Computed values

MnFe (Pm-3m) was studied in r2SCAN meta-GGA, where its calculated energy gap equals 0.00 eV. Ga<sub>2</sub>GeO<sub>5</sub> (Pnnm) was studied in r²SCAN+U, where its calculated energy gap equals 2.78 eV. Within GGA-PBEsol, V3Fe2C2 (I4/mmm) is found to have a calculated energy gap of 0.00 eV. Within HSE06 hybrid DFT, alumina (Al<sub>2</sub>O<sub>3</sub>) (Cc) is found to have a calculated energy gap of 5.79 eV. In the lab, Al2O3 (phase not stated) shows a band gap of 8.8 eV (approximate). Within HSE06 hybrid DFT, YMn3O5 (R3m) is found to have a calculated energy gap of 1.82 eV. Mg<sub>4</sub>Cd<sub>2</sub>Pb<sub>3</sub> (Immm) was studied in r2SCAN meta-GGA, where its calculated energy gap equals 0.00 eV. Na<sub>2</sub>CuCoF<sub>7</sub> (C2/c) was studied in r²SCAN+U, where its calculated energy gap equals 0.46 eV. K2RuO2 (I4/mmm) was studied in r2SCAN meta-GGA, where its calculated energy gap equals 0.00 eV.